Simulation summary

r2SCAN with a full core hole predicts that an O atom (neighbours Ga at 1.82 Å (which has 4 O), Ga at 1.94 Å (5 O), Ga at 1.98 Å (6 O); 2.28 Å from the defect) at an O vacancy (charge +2; the missing O was bonded to 3 Ga; nearest metals Ga at 2.1 Å, Ga at 2.1 Å, Ga at 2.2 Å, Ga at 3.1 Å and Ga at 3.1 Å) in a-Ga2O3 (1 eV broadening, energy scale calibrated to ZnO's measured peak) (remark: not checked against measurements; a learned potential made the glass) has an O K-edge XANES peak height (absolute cross section, peak 1 of 3) of 1.11 Mb, an absolute height of the 2nd of 3 peaks in the oxygen K-edge absorption spectrum of 0.88 Mb and an oxygen K-edge X-ray absorption cross section at peak 3 of 3 of 0.70 Mb.
LAK with a full core hole on r2SCAN geometries predicts that an O atom (neighbours Ga at 1.82 Å (which has 4 O), Ga at 1.83 Å (4 O), Zn at 2.02 Å (4 O); 2.28 Å from the defect) at an O vacancy (charge +2; the missing O was bonded to 3 Ga; nearest metals Ga at 2.3 Å, Ga at 2.4 Å, Ga at 2.7 Å, Zn at 2.9 Å and Ga at 3.1 Å) in Ga-Zn-O in the amorphous phase (Ga:Zn at. ratio 2:1) (1 eV broadening, energy scale calibrated to ZnO's measured peak) (remark: not checked against measurements; a learned potential made the glass; includes a lasting rearrangement of the glass) has an O K-edge XANES peak height (absolute cross section, peak 1 of 2) of 1.20 Mb and an absolute height of the 2nd of 2 peaks in the oxygen K-edge absorption spectrum of 0.41 Mb.
LAK with a full core hole on r2SCAN geometries predicts that an O atom (neighbours Zn at 2.07 Å (which has 3 O), Zn at 2.07 Å (4 O), Zn at 2.11 Å (5 O), Zn at 2.13 Å (5 O), Zn at 2.32 Å (5 O); 2.67 Å from the defect) at an O vacancy (charge 0; the missing O was bonded to 4 Zn; nearest metals Zn at 1.4 Å, Zn at 1.6 Å, Zn at 1.7 Å, Zn at 2.3 Å and Zn at 3.1 Å) in amorphous In-Zn oxide (In:Zn = 1:2) (1 eV broadening, energy scale calibrated to ZnO's measured peak) (remark: not checked against measurements; a learned potential made the glass) has an O K-edge XANES peak height (absolute cross section, peak 1 of 4) of 1.32 Mb, an absolute height of the 2nd of 4 peaks in the oxygen K-edge absorption spectrum of 0.68 Mb, an oxygen K-edge X-ray absorption cross section at peak 3 of 4 of 0.50 Mb and a σ_peak (O K-edge, peak 4 of 4) of 0.41 Mb.
r2SCAN with a full core hole predicts that an O atom (neighbours Ga at 1.79 Å (which has 4 O), In at 2.13 Å (5 O), In at 2.17 Å (4 O); 2.68 Å from the defect) at an O vacancy (charge 0; the missing O was bonded to 1 In, 2 Ga and 1 Zn; nearest metals Ga at 1.5 Å, In at 1.9 Å, Zn at 2.0 Å, Ga at 2.4 Å and In at 3.2 Å) in amorphous indium gallium zinc oxide with an atomic ratio of In:Ga:Zn = 2:1:3 (1 eV broadening, energy scale calibrated to ZnO's measured peak) (remark: not checked against measurements; a learned potential made the glass) has an O K-edge XANES peak height (absolute cross section, peak 1 of 4) of 1.01 Mb, an absolute height of the 2nd of 4 peaks in the oxygen K-edge absorption spectrum of 0.64 Mb, an oxygen K-edge X-ray absorption cross section at peak 3 of 4 of 0.82 Mb and a σ_peak (O K-edge, peak 4 of 4) of 0.50 Mb.
LAK with a full core hole on r2SCAN geometries gives an O atom (of a hydroxyl; neighbours Zn at 1.97 Å (which has 4 O), Zn at 2.01 Å (4 O), Zn at 2.06 Å (4 O); H at 1.006 Å; 1.01 Å from the defect) at interstitial H (charge +1; as a hydroxyl; nearest metals Zn at 2.2 Å, Zn at 2.3 Å, Zn at 2.4 Å, Zn at 2.5 Å and Zn at 2.6 Å) in amorphous In-Zn oxide (In:Zn = 1:5) (1 eV broadening, energy scale calibrated to ZnO's measured peak) (remark: not checked against measurements; a learned potential made the glass) a X-ray absorption cross section at the single peak of the oxygen K edge of 1.38 Mb.
r2SCAN with a full core hole predicts that an O atom (neighbours Ga at 1.88 Å (which has 5 O), Ga at 1.98 Å (6 O), In at 2.18 Å (5 O), In at 2.50 Å (4 O); 2.75 Å from the defect) at an O vacancy (charge 0; the missing O was bonded to 4 In; nearest metals In at 1.6 Å, In at 2.2 Å, In at 2.2 Å, In at 2.6 Å and In at 3.6 Å) in amorphous In-Ga oxide (In:Ga = 2:1) (1 eV broadening, energy scale calibrated to ZnO's measured peak) (remark: not checked against measurements; a learned potential made the glass) has an O K-edge XANES peak height (absolute cross section, peak 1 of 2) of 0.96 Mb and an absolute height of the 2nd of 2 peaks in the oxygen K-edge absorption spectrum of 0.79 Mb.
r2SCAN with half a core hole gives an O atom (neighbours In at 2.16 Å (which has 5 O), In at 2.21 Å (5 O), In at 2.32 Å (5 O), Zn at 2.48 Å (5 O); 1.65 Å from the defect) at an O vacancy (charge +2; the missing O was bonded to 3 In and 1 Zn; nearest metals In at 2.0 Å, Zn at 2.3 Å, In at 2.4 Å, In at 2.7 Å and In at 3.5 Å) in In-Zn-O in the amorphous phase (In:Zn at. ratio 1:3) (1 eV broadening, energy scale calibrated to ZnO's measured peak) (remark: not checked against measurements; a learned potential made the glass; includes a lasting rearrangement of the glass) an O K-edge XANES peak height (absolute cross section, peak 1 of 3) of 1.13 Mb, an absolute height of the 2nd of 3 peaks in the oxygen K-edge absorption spectrum of 0.91 Mb and an oxygen K-edge X-ray absorption cross section at peak 3 of 3 of 0.94 Mb.
LAK with a full core hole on r2SCAN geometries predicts that an O atom (neighbours Ga at 1.88 Å (which has 5 O), Ga at 2.01 Å (6 O), In at 2.17 Å (6 O), In at 2.34 Å (6 O); 2.69 Å from the defect) at an O vacancy (charge +2; the missing O was bonded to 1 In and 2 Ga; nearest metals Ga at 2.1 Å, In at 2.1 Å, Ga at 2.2 Å, Ga at 2.6 Å and Ga at 3.4 Å) in In-Ga-O in the amorphous phase (In:Ga at. ratio 1:2) (1 eV broadening, energy scale calibrated to ZnO's measured peak) (remark: not checked against measurements; a learned potential made the glass) has an O K-edge XANES peak height (absolute cross section, peak 1 of 3) of 1.14 Mb, an absolute height of the 2nd of 3 peaks in the oxygen K-edge absorption spectrum of 0.60 Mb and an oxygen K-edge X-ray absorption cross section at peak 3 of 3 of 0.62 Mb.